Simulation summary

At the r2SCAN level, orthorhombic NbCrMo [Imma] shows an energy of formation of 0.15 eV per atom.
At the B3PW91 level, a neutral missing astatine atom (VAt) in monoclinic MnAt₂ [C2/m] (calculated in a cell of 36 atoms) shows a largest spin moment on one atom of 4.537 μB.
At the PBEsol level, a slab cut parallel to the (001) plane of Na₂TiO₃ (thickness ≈ 8 Å, Li substituted for the outermost Na) shows a mean distance to the nearest neighbour of 1.903 Å, a height between the outermost atoms of 6.626 Å and a distance from a replaced site to the nearest atom of the rest of the film of 1.923 Å.
According to PBEsol, a (100)-oriented surface of tetragonal NaZnAsO₄ (sodium zinc arsenate) [I-4] (12.8-Å-thick slab) has an electron affinity of 4.39 eV.
According to BEEF-vdW, the (10-10) hexagonal Ti₃Ni₃Ge₂Si surface [P-62m] (5.3-Å-thick slab) has a density of states within about 0.2 eV of the Fermi level of 1.260 states/eV per atom.
At the rVV10 level, trigonal HfSnPtS₆ [P312] shows a mean electron mass of 0.71 electron masses.
According to SevenNet-l3i5 (machine-learned potential), Nb3Pd2 [I4/mmm] has a volume of 16.9 Å³ per atom.
At the PBEsol+D3(BJ) level, an atomically thin sheet of rhombohedral Bi₂Se₂Te [R3m] (1-layer slab) (remark: doubtful) shows an ionization potential of 5.44 eV.
According to r²SCAN+rVV10, zinc substituting for nickel (ZnNi) in monoclinic MgLaNi₂Si₂ [C2/m] (1/8 substitution) has a density of states within about 0.4 eV of the Fermi level of 0.539 states/eV per atom.
At the HSE06 level, the (110) orthorhombic Bi₃SbS₆ surface [Cmc2₁] (8.5-Å-thick slab) shows a surface energy of 0.12 J/m².
According to HSE06, the (11-20) surface of KLaS2 [R-3m] (8.5 Å film) has an electron affinity of 1.58 eV.
According to HSE06, silver substituting for palladium (AgPd) in hexagonal Ca₂PdCuP₂ [P-6m2] (1/4 substitution) (remark: doubtful) has a density of states within about 0.4 eV of the Fermi level of 0.142 states/eV per atom.
At the r2SCAN level, oxygen substituting for fluorine (OF) (3-fold site) in orthorhombic KMnF₃ (potassium trifluoromanganate) [Pnma] (doped with 8.33% oxygen) (remark: not the ground state) shows a lattice constant a of 5.783 Å, a lattice constant b of 8.364 Å, a lattice constant c of 5.783 Å, a mean distance from the doped site to its 2 nearest neighbours of 1.871 Å and a change in volume per atom of -4.039 %.
At the r2SCAN level, the (001) monoclinic Co₂PdNi₆ surface [C2/m] (14.2-Å-thick slab) shows a calculated band gap of 0.00 eV.
According to LDA, the (11-20) surface of IrCo [P-6m2] (6.6 Å film) has a density of states within about 0.2 eV of the Fermi level of 1.768 states/eV per atom, a spin polarisation near the Fermi level of -23.31 % and a largest spin moment on one atom of 1.684 μB.
According to MS0, the (110) tetragonal Pd₂Ag₂Al surface [I4/mmm] (6.1-Å-thick slab) has a calculated band gap of 0.00 eV.